{"compound": "CdBiO2Cl", "space_group": "P21/m", "method": "PBE+D3(BJ)", "E_form [eV/atom]": -1.27}